First-principles data

compound & space group & case & functional & remark & result \\
\hline
InGaZnO4 & P2/m & interstitial N, Ga and Zn ordered in rows, charge +2, C1 symmetry & PBEsol at r²SCAN's lattice & further local modes may be missing & mean N–O distance (defect N to 2 O neighbours) 1.353 angstrom \\
initially bare α-quartz SiO2(0001), closed by siloxane bridges, after adsorbing 7.0 HBr per nm² & - & 1.44 nm² cell & HSE06//r²SCAN+rVV10 & a rebuilt layer, which a real surface needn't reach & change in vacuum level on surface modification, aligned to the potential in the slab interior 0.91 eV \\
the C54 TiSi2(001) / 4 atomic planes of bcc Ta(110) / C54 TiSi2(001) junction & - & listed from the bottom up, matched at 4:10:4 surface cells, strained by up to 1.2%, each crystal's close-packed rows turned from the last one's by 4° then 4°, with a the shortest axis and c the longest & PBEsol + Landauer transport & the same calculation in r2SCAN missed its lab check on sharp joins of pure metals; an idealized interface & ASR (area-specific resistance) 2.72 fΩ m²; mean electron reflectance 59.3 %; area-normalized Landauer conductance 0.2182 ×10¹⁵ S/m² \\
YAG (Y$_{3}$Al$_{5}$O$_{12}$) & - & W$_{Al}$ defect, Wyckoff 16a site, 6-fold coordinated by O, mean neighbour distance 1.92 Å & r²SCAN with HSE06 band edges & such peaks were too low in GaN & luminescence band maximum for radiative capture of a hole by the defect with charge +1 2.38 eV \\
otherwise clean 2×1-reconstructed Ge(001) under an in-plane strain of −3.0% & - & reaction H* + H* → H2(g) (recombinative desorption) at the two atoms of one dimer (Ge-H and Ge-H), surface cell area 2.41 nm² & RPBE//r²SCAN+rVV10 & r2SCAN+rVV10 missed its lab check on barriers; a higher saddle may lie on the way; other bonds change too; the surface rearranged as it relaxed & forward activation energy 1.73 eV; reverse reaction barrier relative to the adsorbed product state 1.07 eV \\
gas-phase reaction Hf(CH3)2Cp2 + Si(NH2)4 → Hf(CH3)(NH2)Cp2 + Si(CH3)(NH2)3 & - & second reactant: a molecular model of an amino group; surface modeled: silicon nitride & PW6B95-D3(BJ)//ωB97X-D3(BJ) & not checked against measurements; another of the model's groups binds in the highest saddle, which may lie too low & activation enthalpy at 298 K relative to the separated reactants on the singlet surface 64.0 kJ/mol \\
c-Si & - & Au$_{Si}$-C$_{Si}$ pair, charge 0, Cs but nearly C3v symmetry, local vibrational mode: the 2nd highest of 2 & RPBE at r²SCAN's lattice & - & harmonic wavenumber for a supercell of 64 lattice sites with single-k-point sampling 624 1/cm \\
clean Mo(110) & - & bis(ethylcyclopentadienyl)ruthenium adsorbed on a full inhibitor layer of butanal (bound by butanal → C4H7O* + ½ H2; 5.9 per nm²), in-plane cell area 1.54 nm², pressure of the gas 10 Pa & transition-state theory on optB88-vdW//r²SCAN+rVV10 & not checked against measurements; with estimated vibrations & log10 θ$_{mol}$,eq (fractional, non-reactive) at 250 °C -7.7 \\
amorphous In-Ga-Zn-O (In:Ga:Zn = 2:1:1) & - & Zn atom (bonded to 4 O at 1.87 to 2.04 Å), pristine, quenched model 6 & HSE06 on r²SCAN geometries & such values missed their lab check; a learned potential made the glass; the sign means little, as η is near 1 & electric quadrupole interaction constant C_Q(⁶⁷Zn) -18.3 MHz \\
amorphous TiO2 with 4.1 OH per nm² & - & reaction O-H* + MoO2Cl2 → O-MoO2Cl* + HCl at a full inhibitor layer of trimethoxy(propyl)silane (bound by Si(nPr)(OMe)3 + H* → SiC5H13O2* + CH4O; 2.0 per nm²), less one molecule per cell,, 1.46 nm² cell, gas at 10 Pa & transition-state theory on optB88-vdW//r²SCAN+rVV10 & not checked against measurements; one patch of a glass that a learned potential made; with estimated vibrations & log10(r$_{net}$ / s⁻¹) per site at 250 °C, competing reactions neglected 1.3; log10(r$_{net}$ / s⁻¹) per site at 400 °C, competing reactions neglected 0.8; log10(r$_{net}$ / s⁻¹) per site at 550 °C, competing reactions neglected 0.6 \\
aluminum-doped Hf$_{0.5}$Zr$_{0.5}$O$_{2}$ in the polar Pca2_1 phase, Al on 6.25% of cation sites with compensating V_O on 1.56% of O sites & - & (111) epitaxial film, biaxial strain of -1%, alloy modelled by one Hf$_{15}$Zr$_{15}$Al$_{2}$O$_{63}$ SQS, spatially uniform switching by oxygen transit through the metal planes, via Pbcm & r²SCAN+rVV10 & - & V‡ per cation site 32.28 Å^3; calculated band gap (at the transition state) 3.8 eV \\
amorphous Al2O3 with 7.2 OH per nm² & - & reaction O-H* + WCl5 → O-WCl4* + HCl at a full inhibitor layer of (dimethylamino)trimethylsilane (bound by SiMe3(NMe2) + H* → SiC3H9* + C2H7N; 2.7 per nm²), 1.11 nm² cell & r²SCAN+rVV10 & not checked against measurements; from a constrained structure, not a true saddle; one patch of a glass that a learned potential made; the slab has a lower form & E$_{TS}$ relative to the separated reactants 0.71 eV; activation barrier from the adsorbed state 1.39 eV; change in transition-state energy due to the inhibitor (inhibited − uninhibited, most favorable site on each) 2.12 eV \\
amorphous In-Ga-Zn-O (In:Ga:Zn = 2:2:1) & - & O atom (bonded to 1 In, 1 Ga and 2 Zn; 3.24 Å from the defect) at interstitial H (charge +1; as a hydroxyl; nearest metals Zn at 2.3 Å, Zn at 2.5 Å, In at 2.7 Å, Ga at 2.9 Å and Ga at 3.0 Å) & LAK on r²SCAN geometries & such values missed their lab check; a learned potential made the glass; includes a lasting rearrangement of the glass & ¹⁷O C_Q 1.85 MHz \\
the gas-phase ligand exchange TiI4 + AlCl3 → TiClI3 + AlCl2I & - & - & collision-limit rate theory on CCSD(T)//ωB97X-D3(BJ) & not checked against measurements; no saddle was found, and the real rate may be far lower & upper limit to log₁₀ k at 100 °C (high-pressure limit, k in cm³ molecule⁻¹ s⁻¹) -9.9; upper limit to log₁₀ k at 200 °C (high-pressure limit, k in cm³ molecule⁻¹ s⁻¹) -9.8; upper limit to log₁₀ k at 300 °C (high-pressure limit, k in cm³ molecule⁻¹ s⁻¹) -9.7; upper limit to log₁₀ k at 400 °C (high-pressure limit, k in cm³ molecule⁻¹ s⁻¹) -9.6 \\
missing O atom with Cl added, near the boundary of amorphous HfO$_{2}$ on amorphous In$_{2}$O$_{3}$ & - & 1.3 Å from interface 1 on the amorphous In$_{2}$O$_{3}$ side & r²SCAN & one site in one model; a nearby site is lower; a lower state of another sort isn't counted; a lower structure may be missing; not checked against measurements & reaction energy of passivation with Cl$_{2}$ as the atomic reservoir, E$_{F}$ at midgap of amorphous In$_{2}$O$_{3}$ (negative if exothermic) 0.69 eV; DFT reaction energy of HCl passivation with 1/2 H$_{2}$ by-product, E$_{F}$ at mid-gap in amorphous In$_{2}$O$_{3}$ (negative values exothermic) 1.66 eV \\
m-HfO$_{2}$ & - & C$_{O}$-Cu$_{i}$ pair, charge -1, at a 4-fold site of O, C1 symmetry, local vibrational mode: the only one & RPBE at r²SCAN's lattice & its lab check passed, but had no case like this; may lie within the host's longitudinal optical band & harmonic frequency ω 854 1/cm \\